K4Si2AsP3 (Cm) by vdW-DF3-opt1 => ΔEf -0.52 eV atom⁻¹
NiAu4Cu2 (I4/mmm, #139) by SCAN+rVV10 (remark: doubtful: it includes the strain energy of another functional's geometry) => ΔEf -0.01 eV atom⁻¹
La3Bi2Se (P-3m1, #164) by PBEsol => ΔEf -1.37 eV atom⁻¹
FeRuCo8Cu6 (Fmmm, #69) by r2SCAN (remark: doubtful: it includes the strain energy of another functional's geometry) => ΔEf 0.12 eV atom⁻¹
Sc5P4O (I4, #79) by HSE06 (remark: doubtful: it includes the strain energy of another functional's geometry) => ΔEf -1.90 eV atom⁻¹
Mg2CdHg5Se2Te6 (P1, #1) by PBEsol (remark: doubtful: it relaxed to a cell whose proportions differ from the given one's by over 8%) => ΔEf -0.34 eV atom⁻¹
VCrFe2 (F-43m, #216) by WC (remark: doubtful: it includes the strain energy of another functional's geometry) => ΔEf -0.03 eV atom⁻¹
PtI3 (C2/c, #15) by PBEsol => ΔEf -0.39 eV atom⁻¹ [measured: PtI3 (phase not stated): formation enthalpy = -36.4 kJ/mol (298 K)]
Rh3NiZn4 (P4/mmm, #123) by r2SCAN => ΔEf -0.40 eV atom⁻¹
Heusler YCu2In (Fm-3m, #225) by r2SCAN+SOC (remark: doubtful: it includes the strain energy of another functional's geometry) => ΔEf -0.37 eV atom⁻¹
Ir2IBr5 (P1, #1) by HSE06 (remark: doubtful: it includes the strain energy of another functional's geometry) => ΔEf -0.51 eV atom⁻¹
RbNa2Bi (Fm-3m, #225) by PBEsol => ΔEf -0.38 eV atom⁻¹
Ba4SSe3 (Pmmm, #47) by r2SCAN => ΔEf -2.40 eV atom⁻¹
ZrTiSe2Te2 (P2/m, #10), two-dimensional crystal, 1 layer thick by rVV10 => ΔEf -0.85 eV atom⁻¹
TaNb3Zn4 (I4mm) by PBEsol => ΔEf 0.13 eV atom⁻¹
CsK3Hf4Te8 (R3m, #160) by r2SCAN => ΔEf -1.03 eV atom⁻¹